1. RhLaSi3 [I4mm], after r2SCAN structural relaxation: r2SCAN + spin-orbit coupling + Boltzmann transport with a constant mean free path (remark: the same calculation in r2SCAN missed its lab check) apparent carrier concentration from the magnitude of the mean Hall coefficient at 295 K 5.77 ×10²² cm⁻³, Hall mobility at 295 K normalized to a 1 nm mean free path 0.627 cm2/V·s
2. V_O defect in amorphous In-Ga oxide, In/Ga = 2/1, 180-atom supercell, sample 3, EF at the CBM, referenced to ½O2: DD-PBE0 (remark: a learned potential made the glass; not checked against measurements) formation energy at the most stable site in charge state +2 1.78 eV, formation energy at the most stable site in charge state 0 1.87 eV
3. amorphous In2O3 (a-In2O3), In atom (bonded to 5 O; 3.61 Å from the defect) at an O vacancy (charge +2; the missing O was bonded to 4 In; nearest metals In at 2.3 Å, In at 2.5 Å, In at 2.5 Å, In at 2.6 Å and In at 3.1 Å): HSE06 on r2SCAN geometries (remark: such values missed their lab check, which had only other elements; a learned potential made the glass) quadrupole coupling constant C_Q of ¹¹⁵In -225 MHz
4. reaction Ir(EtCp)(cod)(g) + Al(CH3)3(g) → IrAl(s) + 18/7 cyclo[C(CCH2)CHCHCHCH](g) + 51/7 H2(g), cod: 1,5-cyclooctadiene: r2SCAN+rVV10//rev-vdW-DF2 (remark: this method missed its lab check, putting depositions too far uphill) ΔEel for the reaction 7.85 eV, reaction Gibbs energy at 200 °C with all gaseous species at partial pressures of 1 bar 1.35 eV, reaction Gibbs energy at 300 °C with all gaseous species at partial pressures of 1 bar 0.31 eV, reaction Gibbs energy at 400 °C with all gaseous species at partial pressures of 1 bar -0.74 eV
5. reaction ReI4(g) + e⁻ → ReI3(g) + I⁻(g): B2GP-PLYP-D3(BJ)//ωB97X-D3(BJ) (remark: not checked against measurements) 0 K thermochemical threshold energy -0.37 eV
6. H-precovered GaN(0001), reaction site excepted, reaction C2H5* → H* + C2H4(g) (β-hydride elimination; the group's β H atom goes to a surface Ga atom that is two bonds from its site) at two neighbouring top atoms (Ga-C2H5 and Ga-H), 3/4 ML H, 1.05 nm² supercell: r2SCAN+rVV10 product-state bond length of the newly formed H–Ga bond 1.55 Å
7. diamond cubic Si [Fd-3m], In on Si's site next to interstitial Fe, charge 0, spin 3/2, about C2v symmetry, nucleus: Si with 4 Si at 2.34 to 2.41 Å and 1 Fe at 2.78 Å, 2.78 Å from the atom with the most spin, mean of 4 alike: PBEsol on HSE06 geometries (remark: the isotropic part lacks core polarization) Fermi-contact hyperfine coupling a for silicon-29 -5.07 MHz, anisotropic ²⁹Si hyperfine constant b (A∥ = a + 2b) 0.65 MHz
8. HfO2 (polar orthorhombic Pca2₁) doped with Ba on 3.12% of the cation sublattice and charge-balanced by vacancies on 1.56% of O sites, (001) film, biaxial strain ε = +2%, one quasi-random cation arrangement in a Hf31BaO63 cell: DFT (LDA) (remark: not checked against measurements) mean static k value at fixed strain 23.7, out-of-plane static relative permittivity of the film, strain-clamped 23.6, mean high-frequency relative permittivity 5.13, low-frequency dielectric constant along [100], the long axis, at constant strain 21.2, ε22^S (static) 26.2, εc at fixed strain (static, polar axis) 23.6
9. amorphous phase of InGaZnO4 (3 K/ps quench), Zn atom (bonded to 4 O; 2.77 Å from the defect) at an O vacancy (charge +2; the missing O was bonded to 1 In and 2 Ga; nearest metals Ga at 2.4 Å, Zn at 2.7 Å, Ga at 2.7 Å, In at 2.8 Å and Zn at 2.8 Å): DFT-r2SCAN (remark: such values missed their lab check; a learned potential made the glass) C_Q(⁶⁷Zn) 24.3 MHz, η (EFG) 0.65
10. one Sr atom on free-standing monolayer 1T-SnS2 with two S vacancies, one in each face and as close as they can be, where it lands, in a periodic sheet of 46 atoms: r2SCAN+rVV10 E_HOMO vs. vacuum level on the side with the atom -4.60 eV, lowest unoccupied molecular orbital (LUMO) energy with respect to the vacuum on the atom's side of the sheet -3.61 eV
11. the reaction CH3CH2OH* → CH3CHOH* + H* on Mo(110) precovered with 1.8 CH2CHCHCH2 per nm², 1.12 nm² cell: r2SCAN+rVV10//rev-vdW-DF2 (remark: the same calculation in rev-vdW-DF2 missed its lab check on clean surfaces' barriers) transition-state energy relative to the adsorbed reactant 0.68 eV, activation energy of the reverse reaction from the separately adsorbed products 1.25 eV, coverage-induced shift of the transition-state energy from its clean-surface value, both relative to the gas phase 0.12 eV
12. amorphous InZnO_x (In/Zn = 5/1), In atom (bonded to 4 O; 3.94 Å from the defect) at an O vacancy holding one H (charge +1; as H on metal; the missing O was bonded to 4 In and 1 Zn; nearest metals Zn at 1.9 Å, In at 2.4 Å, In at 2.6 Å, In at 2.8 Å and In at 2.8 Å): DFT-r2SCAN (remark: such values missed their lab check, which had only other elements; a learned potential made the glass) quadrupole coupling constant C_Q of ¹¹⁵In 314 MHz, η (EFG) 0.82
13. gaseous Hf(NEt2)3, name: tris(diethylamido)hafnium: r2SCAN-D4//ωB97X-D3(BJ) (remark: not checked against measurements) vertical IE 5.19 eV, AIE (cation rearranges) 4.62 eV
14. SiH2 adsorbed on hydroxylated α-cristobalite SiO2(101) with 4.9 single Si–OH groups per nm², adsorbed without dissociation, 0.61/nm²: r2SCAN+rVV10 (remark: this method missed its lab check; at best metastable, as a reacted form is lower in r2SCAN+rVV10) adsorption energy, defined as E(adsorbate/surface) − E(surface) − E(free adsorbate) -1.26 eV
15. monoclinic (P21/c) HfO2 with Sc on 6.25% of the cation sites and W on 3.12% of the cation sites, stress-free, one quasi-random Hf29Sc2WO64 cell: r2SCAN+rVV10 density (ρ) 9.851 g/cm³, effective phonon frequency of the polar modes 344 cm^-1
16. In-Ga-Zn oxide (amorphous, 2:1:1 metal atomic ratio), H atom (neighbours Ga at 1.64 Å (which has 3 O), In at 2.08 Å (5 O), Zn at 2.25 Å (4 O); nearest O at 2.58 and 2.63 Å) at an O vacancy holding one H (charge +1; as H on metal; the missing O was bonded to 1 In, 1 Ga and 1 Zn; nearest metals Ga at 1.7 Å, Zn at 2.1 Å, In at 2.1 Å, In at 3.6 Å and In at 3.8 Å): HSE06 on r2SCAN geometries (remark: such values missed their lab check, which had only other elements; a learned potential made the glass) ²H NMR quadrupolar coupling parameter C_Q 0.072 MHz, η (EFG) 0.27
17. amorphous InGaO_x (In/Ga = 3/1), O atom (bonded to 3 In; 1.68 Å from the defect) at an O vacancy holding two H (charge +2; as one H on metal and a hydroxyl; the missing O was bonded to 1 In and 2 Ga; nearest metals In at 1.8 Å, Ga at 1.8 Å, Ga at 2.7 Å, Ga at 2.9 Å and Ga at 3.5 Å): DFT-r2SCAN (remark: not checked against measurements; a learned potential made the glass; without the cell's charged background, about 0.2 eV higher per unit of positive charge; with the core hole its sign may differ) initial-state O 1s core-level shift (CLS) from the mean O binding energy in the defect-free film 0.17 eV, initial-state O 1s core-level binding energy shift relative to the same atom in the defect-free structure 0.57 eV
18. reaction SiClN(C(CH3)(NCH3))(CH3)* → Me-amd* + SiCl* on Sc/Si-terminated ScSi(010) (axes c < a < b), Me-amd: N,N'-dimethylacetamidinate: harmonic transition-state theory on r2SCAN+rVV10//rev-vdW-DF2 (remark: the same calculation in rev-vdW-DF2 missed its lab check on barriers; the program warned about an electronic state; a bond is so stretched that an adsorbate may be little more than its pieces; the barrier may be far too high, as the path may not begin at the reactant's lowest pose; no saddle was found on the path; further bonds break past the saddle) log10 of the reverse rate coefficient in s⁻¹ per surface site at 300 °C, for unit coverages of the reacting species -3.9
19. O vacancy near the interface of SiO2 on Si0.75Ge0.25(001) strained to Si, 5.7 Å into the amorphous SiO2 from interface 1, total charge 0, reaction: Si-Si + H2 → Si-H + H-Si: HISS (remark: one path at one site in one model; not checked against measurements) EIS relative to neutral site + H2(g) 0.57 eV, transition-state energy, ETS, with the bare neutral site and H2 in the gas phase as the energy zero 2.37 eV, ΔEFS vs. neutral site + H2(g) -1.62 eV
20. gas-phase dissociative ionization e⁻ + ZrEtCl → ZrEt⁺ (rearranged) + Cl + 2 e⁻: PBE0-D3(BJ)//ωB97X-D3(BJ) (remark: not checked against measurements; a ground state's spin is unsure) 0 K thermochemical threshold energy 11.09 eV
21. tetragonal (P42/nmc) Hf0.5Zr0.5O2 with Fe on 18.8% of the cation sites and compensating vacancies on 4.69% of the O sites, stress-free, one quasi-random Hf13Zr13Fe6O61 cell: r2SCAN+rVV10 (remark: the tetragonal cell is distorted, and is tetragonal only on average) effective coordination number of iron 4.7, d_mean(Fe), bond length 1.964 Å, effective coordination number of hafnium 6.7, d_mean(Hf), bond length 2.134 Å, effective coordination number of zirconium 6.5, d_mean(Zr), bond length 2.138 Å
22. reaction TiHCl3(g) + e⁻ → TiHCl2(g) + Cl⁻(g): ωB97M-V//ωB97X-D3(BJ) (remark: not checked against measurements; unsure, as CCSD(T) disagrees) 0 K thermochemical threshold energy 0.41 eV
23. the reaction CCCC* → CCC* + C* on Si-terminated IrSi(011) (axes b < a < c): rev-vdW-DF2 (remark: this method missed its lab check; the barrier may be too low, as DFT didn't follow the whole path) transition-state energy relative to the adsorbed reactant 1.71 eV
24. hydroxylated monoclinic HfO2(-111) surface (2.3 terminal OH/nm², 2.3 bridging OH/nm²), C atom (in C3H9HfNO; bonded to 2 H, N and C) of the adsorbed product of the step (O)2Hf(NEtMe)2* + H2O → (O)2Hf(NEtMe)(OH)* + HNEtMe (earlier: Hf(NEtMe)4 binds at O-H and loses NEtMe as HNEtMe, then the grafted group loses NEtMe as HNEtMe to another O-H), θ = 0.76 nm⁻²: r2SCAN on r2SCAN+rVV10 geometries (remark: the product may have lower forms) Q_Bader of C (ground state) 0.44 e, Q_Bader of C (final state, incl. core-hole charge) -0.73 e, number of electrons gained by the adsorbate on core-hole formation from Bader analysis, which overestimates the charge transfer 0.16
25. zinc oxide, N interstitial, charge state +1, S = 1, approximately Cs symmetry: r2SCAN on HSE06 geometries (remark: such values missed their lab check; not corrected for spin contamination) ZFS parameter D (spin-spin only) 32790 MHz, unsigned ZFS E value (electron spin dipolar term only) 315 MHz
26. Ru(C2H4)⁺ → Ru⁺ + C2H4 (gas phase): ωB97M-V//ωB97X-D3(BJ) (remark: not checked against measurements; an atom's spin-orbit lowering may be too small) energy change on dissociation at 0 K 1.71 eV
27. (100) face of β-ZrF4, reaction Zr* + 4 F* + 3 SiBr4(g) → Zr vacancy + ZrFBr3(g) + 3 SiFBr3(g) at a top Zr atom (originally bonded to 6 F), lateral cell area of 1.54 nm²: ωB97M-V//r2SCAN+rVV10 (remark: r2SCAN+rVV10 missed its lab check on which materials etch) overall reaction energy, normalized per atom removed 2.53 eV
28. the gas-phase dissociative ionization e⁻ + GeFI → GeI + F⁺ + 2 e⁻: r2SCAN-D4//ωB97X-D3(BJ) (remark: not checked against measurements) 0 K thermochemical threshold energy 22.80 eV
29. wurtzite Al0.67Sc0.33N doped with 16.7% B on the cation sites, (0001) film, equibiaxial strain +2%, one SQS realization (Al24Sc16B8N48), single polarization domain: DFT (LDA) (remark: not checked against measurements) stiffness tensor element c11 252 GPa, stiffness tensor element c12 134 GPa, stiffness tensor element c13 123 GPa, stiffness tensor element c33 160 GPa, stiffness tensor element c44 106 GPa
30. Sr-substituted m-phase HfO2 (P21/c) with a Sr cation fraction of 9.38% and a compensating O-vacancy fraction of 4.69%, σ = 0, single SQS configuration, Hf29Sr3O61: DFT-PBEsol mean static k value at fixed strain 18.1, smallest principal component of the clamped static dielectric tensor 15.7, intermediate principal clamped static permittivity ε^S 18.7, largest principal static εr at constant strain 19.9
31. β-Si3N4 [P63/m], C on Si's site next to O on N's site, charge -2, C1 symmetry, atom: the defect's O, with 2 Si as neighbours: DFT-r2SCAN Si-O-Si angle 154 °
32. aqueous silicon–carbon bond hydrolysis facilitated by 1,2-diaminoethane in the Si(OSiH3)3–CH3 cluster representing a low-κ organosilicate, 3 added explicit waters, c(etchant) = 1 mol/L, along the associative path: ωB97M-V/SMD//B3LYP-D4 (remark: this method missed its lab check; the change with temperature is unreliable) ΔG‡ at 80 °C (maximum rise in G from the reactants or any prior minimum) 165.7 kJ mol⁻¹, log10 of the per-bond transition state theory rate in s⁻¹ at 80 °C in 1 M etchant -11.6